DFT results

| crystal | symmetry | case | theory | remark | result | expt. |
|---|---|---|---|---|---|---|
| rock-salt InSe | Fm-3m | (001) surface, 8.7 Å film | HSE12s | - | density of states within about 0.2 eV of the Fermi level 0.353 states/eV per atom | - |
| Ba2 Ir1 O6 | #225 | neutral Ba monovacancy (V_Ba), 72-atom supercell, elemental reference states | r2SCAN meta-GGA | doubtful | formation energy 8.91 eV | - |
| B-Nb2O5 | C2/c | - | r2SCAN meta-GGA | - | mean electron effective mass 1.25 electron masses | Nb2O5 (α): electron mass = 4 m_e (oxygen-deficient, n-type, Seebeck effect) |
| B1 Mg2 Pd2 Pt4 | - | film with its surfaces parallel to the (101) planes, t_film ≈ 9 Å, surface ∥ parent {111}_cubic, outermost Mg → Ag | DFT (PBEsol) | - | calculated band gap 0.00 eV | - |